When rhombohedral LiVF₃ [R3̄c] is calculated with DFT-PBE, the largest atomic moment is 2.26 μB, the magnetisation is 0.60 T and the lead of parallel spins over the best other order is 2 meV per magnetic atom.

When orthorhombic Co₃(BO₃)₂ [Pnnm] is calculated with r2SCAN+U+rVV10, the calculated least direct gap is 3.36 eV.

When Ba2NiRuO6 [C2/m] is calculated with r2SCAN+U, the formation energy is -2.1 eV/atom.

When orthorhombic Li₂NH [Pnma] is calculated with DFT-PBE, the net magnetic moment is 0.0 μB/atom.

When rhombohedral Li₄ScCoSn₂ [R3m] is calculated with DFT-r2SCAN, the volume is 17 Å³/atom.

When orthorhombic DyPdSn₂ [Cmcm] is calculated with DFT-PBE, the density is 9.12 g/cm³, the energy above competing phases is 29 meV/atom and the states at Fermi level is 0.35 per eV per atom.

When monoclinic ordered Cs₀.₂Rb₀.₈F [C2/m] is calculated with DFT-r2SCAN, the density is 3.69 g/cm³, the energy above competing phases is 44 meV/atom and the cohesive energy is 3.63 eV/atom.

When orthorhombic MnPt₁₅Al₄ [Cmmm] is calculated with DFT-r2SCAN (remark: the magnetic order is undecided), the largest atomic moment is 4.13 μB, the magnetisation is 0.00 T, the size of the spin polarisation at Fermi level is 0.0 % and the lead of parallel spins over the best other order is -2 meV per magnetic atom.

When tetragonal SrFe₂As₂ [I4/mmm] is calculated with DFT-r2SCAN, the density is 5.80 g/cm³, the cohesive energy is 4.02 eV/atom and the states at Fermi level is 0.083 per eV per atom. Experiment gives it a density of 6.098 g/cm³ (ThCr2Si2 type, single crystal, 250 K, single-crystal x-ray diffraction).

We ran DFT-HSE06 on RbLu2AuO4 [P-3m1] and found that its volume is 16 Å³/atom.

When hexagonal Na₃ScO₃ [P6₃/mcm] is calculated with DFT-r2SCAN, the formation energy is -2.2 eV/atom.

When cubic NaBa₄B₃N₆ [Im3̄m] is calculated with DFT-PBE, the calculated least direct gap is 2.65 eV.